{"formula": "(001)-stacked superlattice of MgO and ZnO, both in the sodium chloride structure", "case": "3/1 cation monolayers per period, no external stress, P4/mmm phase, a ≤ b in pseudocubic notation", "xc": "DFT-LDA", "remark": "the same calculation in PBEsol on the r2SCAN+rVV10 structure missed its lab check", "ε∞ along a": 3.61, "ε^∞_bb": 3.61, "ε^∞_cc": 3.51}
{"formula": "perovskite BaZrO3 with 1 substitutional In_Zr and 1 interstitial H in 8 formula units", "case": "lowest-energy configuration found, zero stress, space group Pm, pseudocubic axes with a ≤ b ≤ c", "xc": "DFT (PBEsol)", "remark": "the same calculation in PBEsol on the r2SCAN+rVV10 structure missed its lab check", "ε∞ along a": 4.83, "ε^∞_bb": 4.78, "ε^∞_cc": 4.89}
{"formula": "(In, F) co-substituted perovskite CaTiO3 (1 In on Ti sites and 1 F on O sites per 8 formula units)", "case": "zero-stress geometry in P1, lowest-energy atomic arrangement found, axes chosen so that apc ≤ bpc ≤ cpc", "xc": "DFT-LDA", "remark": "the same calculation in PBEsol on the r2SCAN+rVV10 structure missed its lab check", "ε∞ along a": 5.74, "ε^∞_bb": 5.79, "ε^∞_cc": 5.61}
{"formula": "NaCl-type CaO with 2 Zn substituted for Ca per 16 formula units", "case": "one quasi-random cell, stress-free, space group Fmm2, pseudocubic axes a ≤ b ≤ c", "xc": "PBEsol on r2SCAN+rVV10 geometries", "remark": "this method missed its lab check", "ε∞ along a": 4.04, "ε^∞_bb": 4.04, "ε^∞_cc": 4.04}
{"formula": "perovskite SrZrO3 with 1 Bi for Sr and 1 K for Sr in 8 formula units", "case": "lowest arrangement found, stress-free, space group Pm, pseudocubic axes a ≤ b ≤ c", "xc": "DFT-LDA", "remark": "the same calculation in PBEsol on the r2SCAN+rVV10 structure missed its lab check; functionals give different space groups", "ε∞ along a": 4.87, "ε^∞_bb": 4.88, "ε^∞_cc": 4.88}
{"formula": "Sr-deficient perovskite SrZrO3 with 1 Sr-site vacancy and 2 Sr-site La per 8 f.u.", "case": "lowest-energy configuration found, zero stress, space group Pm, pseudocubic axes with a ≤ b ≤ c", "xc": "PBEsol on r2SCAN+rVV10 geometries", "remark": "this method missed its lab check", "ε∞ along a": 4.72, "ε^∞_bb": 4.73, "ε^∞_cc": 4.74}